## Pt4Ge3Si3 (space group #187), uniaxial strain ∥ [11-20]: +3%, transverse dimensions constant
PET-OMAD-S (machine-learned potential) results
ΔE vs. the undeformed cell: 8.248 meV atom⁻¹
axial stress under uniaxial loading (tensile positive): 5.103 GPa